Calculated properties

Q: What does HSE give for the (1 0 1) CuGa₂Te₄ surface [I4̄2m] (d_slab = 5.2 Å)?
A: The DOS near EF (about ±0.2 eV) is 0.916 states/eV per atom.

Q: What does HSE give for Sb substituting for Te (next to 2 Nb and 1 V) in a sheet of Nb3VTe8 (4.17% Sb) (remark: not the ground state; doubtful: the cells may differ in a second way, such as a distortion that only some of them made, so their differences needn't come from the stated change)?
A: The total spin moment per cell is 7.029 μB and the highest spin magnetic moment among all atomic sites is 2.409 μB.

Q: What does r2SCAN+rVV10 give for the (0 1 0) CoPt₅ surface [Cmmm] (d_slab = 5.8 Å) (remark: doubtful: it includes the strain energy of another functional's geometry)?
A: The E_surf is 2.2 J/m^2.

Task: estimate the GGA-PBEsol result for MnRhSb [F4̄3m].
Answer: net magnetic moment μ 1.1 μ_B/atom
Experimentally, MnRhSb (F-43m) has a saturation moment per atom of 1.21 μB (C1_b half-Heusler).

Q: What does GGA-PBEsol give for a neutral aluminum vacancy (V_Al) (site 4 of 4) in In₂Al₄PSb₅ [P1] (periodic cell with 24 atoms)?
A: The mean outward relaxation of the nearest neighbours around the defect is -0.220 Å and the maximum atomic displacement in the host lattice is 0.296 Å.

Q: What does PET-OMat-S (machine-learned potential) give for Tl₂HgSiTe₄ [I4̄2m]?
A: The C44 is 4.62 GPa, the Poisson's ratio (Voigt–Reuss–Hill average) is 0.342, the speed of sound (longitudinal, polycrystalline) is 2.045 km s⁻¹, the polycrystalline transverse sound velocity is 1.001 km s⁻¹ and the Debye temperature ΘD from the average sound velocity is 103.9 K.

Task: estimate the r2SCAN+D3(BJ) result for BaV₂F₁₂ [P1].
Answer: cell volume per atom 14 A^3/atom

Q: What does r²SCAN give for U₄PdPt₃Au₁₆ [P4̄3m] (remark: doubtful: it includes the strain energy of another functional's geometry)?
A: The formation energy per atom is -0.3 eV/atom.